Within PBEsol, orthorhombic PdAuSn8 (space group C222) (+3% isotropic strain within the (100) plane) (remark: doubtful) is found to have a density of states within about 0.2 eV of the Fermi level of 0.426 states/eV per atom.
Within AM05, C15 ZrV2 (space group Fd-3m) (-2.4% isotropic strain within the (001) plane) is found to have a density of states within about 0.2 eV of the Fermi level of 1.858 states/eV per atom, an energy relative to the unstrained cell of 5.847 meV/atom and a mean in-plane stress, positive in tension of -2.457 GPa.
Within LDA, monoclinic ordered PtGe0.5Si0.5 (space group P2_1/m) (+0.5% isotropic strain within the (001) plane) is found to have a density of states within about 0.2 eV of the Fermi level of 0.251 states/eV per atom.
orthorhombic Au3Cu3In2 (space group Amm2) was studied in r²SCAN, where its density of states within about 0.2 eV of the Fermi level equals 0.322 states/eV per atom.
Within r2SCAN+rVV10, MoRu2Al (space group Fm-3m) (at 9 GPa) is found to have a density of states within about 0.2 eV of the Fermi level of 0.832 states/eV per atom and a mean Fermi velocity of 2.688 10⁵ m/s.
orthorhombic La2PdCuSi4 (space group Amm2) was studied in TPSS, where its density of states within about 0.2 eV of the Fermi level equals 0.432 states/eV per atom.
monoclinic ordered Ta0.6Nb0.4C (space group C2/m) (uniaxially strained by +2% along [010]) was studied in LDA, where its density of states within about 0.2 eV of the Fermi level equals 0.327 states/eV per atom, its energy relative to the unstrained cell equals 6.963 meV/atom and its uniaxial stress, positive in tension equals 9.991 GPa.
Within LDA, rhombohedral TaCu (space group R-3m) is found to have a density of states within about 0.2 eV of the Fermi level of 0.765 states/eV per atom.
tetragonal Si2CGe (space group P-4m2) (-2% isotropic strain within the (001) plane) was studied in GFN1-xTB (tight binding), where its density of states within about 0.2 eV of the Fermi level equals 0.145 states/eV per atom, its energy relative to the unstrained cell equals 8.854 meV/atom and its mean in-plane stress, positive in tension equals -4.283 GPa.
Within LDA, tetragonal CrMoN2 (space group P4/mmm) is found to have a density of states within about 0.2 eV of the Fermi level of 0.786 states/eV per atom, a mean Fermi velocity of 3.585 10⁵ m/s, a spin polarisation near the Fermi level of 13.51 % and a largest spin moment on one atom of 2.164 μB.
orthorhombic BaCd2S3 (space group Cmmm) (at 2 gigapascals) was studied in PBE+D3(BJ), where its density of states within about 0.2 eV of the Fermi level equals 0.102 states/eV per atom.
rhombohedral HfW (space group R-3m) was studied in PBE, where its density of states within about 0.2 eV of the Fermi level equals 1.330 states/eV per atom and its mean Fermi velocity equals 4.586 10⁵ m/s.
Co3PdB2 (space group Fmm2) (+1.5% uniaxial strain along [001]) was studied in RPBE, where its density of states within about 0.2 eV of the Fermi level equals 1.168 states/eV per atom, its spin polarisation near the Fermi level equals -58.01 % and its largest spin moment on one atom equals 1.084 μB.
Cu2SiP2 (space group Pmmm) was studied in PBE, where its density of states within about 0.2 eV of the Fermi level equals 0.430 states/eV per atom.
tetragonal Fe2Co2Pt (space group I4mm) (keeping the Fe2Co2Ni lattice) was studied in LDA, where its density of states within about 0.2 eV of the Fermi level equals 1.536 states/eV per atom, its spin polarisation near the Fermi level equals 9.57 % and its largest spin moment on one atom equals 0.654 μB.
Within r²SCAN, Si5C3 (space group Pm) is found to have a density of states within about 0.2 eV of the Fermi level of 0.121 states/eV per atom.
Within r²SCAN, trigonal TiSi2NbC4 (space group P3m1) is found to have a density of states within about 0.2 eV of the Fermi level of 0.294 states/eV per atom.
Within LDA, hexagonal NbSeTe (space group P6_3mc) is found to have a density of states within about 0.2 eV of the Fermi level of 1.007 states/eV per atom.
Within PBE, monoclinic TiNbAl6 (space group C2/m) (+1% isotropic strain within the (100) plane) is found to have a density of states within about 0.2 eV of the Fermi level of 0.335 states/eV per atom.
antiperovskite Cr3PtN (+2.4% isotropic strain within the (111) plane) was studied in PBE, where its density of states within about 0.2 eV of the Fermi level equals 1.308 states/eV per atom, its spin polarisation near the Fermi level equals 3.93 %, its largest spin moment on one atom equals 0.562 μB, its energy relative to the unstrained cell equals 17.67 meV/atom and its mean in-plane stress, positive in tension equals 10.29 GPa.
Within PBE+SOC, tetragonal BaCoFeAs2 (space group I-4m2) ((001) biaxial strain, ε_∥ = +2%, ε_⊥ = 0) is found to have a density of states within about 0.2 eV of the Fermi level of 0.594 states/eV per atom.
rhombohedral HfNbCN (space group R3m) (+4.5% isotropic strain within the (0001) plane) was studied in PW91, where its density of states within about 0.2 eV of the Fermi level equals 0.365 states/eV per atom and its mean Fermi velocity equals 6.407 10⁵ m/s.
tetragonal CrReO6 (space group P4mm) was studied in LDA+U, where its density of states within about 0.2 eV of the Fermi level equals 0.295 states/eV per atom.
CsCl-type ruthenium monosilicide (at 12 gigapascals) was studied in PBE, where its density of states within about 0.2 eV of the Fermi level equals 0.111 states/eV per atom.